DFT results

According to r2SCAN meta-GGA, the Zn4PSeSCl (10-1) surface (space group Pc, #7) has a surface energy σ of 0.4 J/m2.
According to r2SCAN meta-GGA, Mg3Pt3Au2B (space group P-62m, #189) has a ρ_calc of 12.90 g/cc, an E_hull (compound itself excluded from the hull) of 13 meV atom⁻¹, an atomization energy per atom of 4.54 eV per atom and a N(E_F) of 0.22 per eV per atom.